{"formula": "CoPd2Ni3", "sg": "Amm2", "case": "-3.6% biaxial strain in the (001) plane", "xc": "EAM (force field)", "strain energy [meV/atom]": 16.81, "average in-plane stress (tensile positive) [GPa]": -6.683}
{"formula": "Mg3ZnO4", "sg": "Pmm2", "case": "-0.75% biaxial strain in the (010) plane", "xc": "PBEsol", "strain energy [meV/atom]": 1.138, "average in-plane stress (tensile positive) [GPa]": -2.014}
{"formula": "β′-AgZn", "sg": "Pm-3m", "case": "-2.25% biaxial strain in the (001) plane, other dimensions held", "xc": "r²SCAN", "remark": "doubtful", "strain energy [meV/atom]": 12.59}
{"formula": "In2S3", "sg": "R-3m", "case": "uniaxial strain ∥ [1-100]: +2%", "xc": "PET-OMat-S+D3(BJ) (machine-learned potential)", "strain energy [meV/atom]": 2.517, "uniaxial stress (+ tensile, − compressive) [GPa]": 1.812}
{"formula": "MgZn2S2Se", "sg": "P3m1", "case": "-3% biaxial strain in the (0001) plane", "xc": "vdW-DF-C09", "strain energy [meV/atom]": 15.24, "average in-plane stress (tensile positive) [GPa]": -3.817}
{"formula": "GaBP2", "sg": "R3m", "case": "biaxially strained by -1% in the (0001) plane", "xc": "PBE", "strain energy [meV/atom]": 2.423, "average in-plane stress (tensile positive) [GPa]": -2.407}
{"formula": "Fe2Co3Ni", "sg": "Cm", "case": "+2.25% biaxial strain parallel to (100), zero out-of-plane strain", "xc": "EAM (force field)", "strain energy [meV/atom]": 13.60, "average in-plane stress (tensile positive) [GPa]": 8.107}
{"formula": "BaPbSn2O6", "sg": "P4/mmm", "case": "ε = +1.6% along [110], all other strain components zero", "xc": "MACE-MPA-0 (machine-learned potential)", "strain energy [meV/atom]": 2.683, "uniaxial stress (+ tensile, − compressive) [GPa]": 3.678}
{"formula": "ordered In0.25Ga0.375Al0.375N", "sg": "Pm", "case": "biaxially strained by -3% in the (001) plane", "xc": "PET-OMat-S (machine-learned potential)", "strain energy [meV/atom]": 25.61, "average in-plane stress (tensile positive) [GPa]": -11.68}
{"formula": "Sc7InN8", "sg": "P2/m", "case": "-3.6% uniaxial strain along [001]", "xc": "PET-OMAD-S (machine-learned potential)", "strain energy [meV/atom]": 17.12, "uniaxial stress (+ tensile, − compressive) [GPa]": -13.33}
{"formula": "ordered InP0.5As0.5", "sg": "P3m1", "case": "uniaxial strain ∥ [0001]: -1%", "xc": "LDA", "strain energy [meV/atom]": 0.841, "uniaxial stress (+ tensile, − compressive) [GPa]": -1.063}
{"formula": "w-BN", "case": "biaxially strained by +2% in the (10-10) plane", "xc": "PET-OMat-S (machine-learned potential)", "strain energy [meV/atom]": 13.82, "average in-plane stress (tensile positive) [GPa]": 17.90}
{"formula": "PtAu", "sg": "P-6m2", "case": "uniaxial strain ∥ [0001]: -1%", "xc": "PET-OMat-S (machine-learned potential)", "strain energy [meV/atom]": 0.795, "uniaxial stress (+ tensile, − compressive) [GPa]": -1.540}
{"formula": "LiLaAg2", "sg": "P4/mmm", "case": "uniaxial strain ∥ [110]: -0.8%", "xc": "PET-OMAD-S (machine-learned potential)", "strain energy [meV/atom]": 0.083, "uniaxial stress (+ tensile, − compressive) [GPa]": -0.143}
{"formula": "ordered Mg0.2Zn0.8O", "sg": "I-4", "case": "biaxially strained by +2% in the (001) plane", "xc": "rigid-ion Morse (force field)", "strain energy [meV/atom]": 1.937, "average in-plane stress (tensile positive) [GPa]": 1.241}
{"formula": "Zn3SSeTe", "sg": "Cm", "case": "uniaxial strain ∥ [010]: -2.4%", "xc": "revPBE+D3(BJ)", "strain energy [meV/atom]": 2.786, "uniaxial stress (+ tensile, − compressive) [GPa]": -1.627}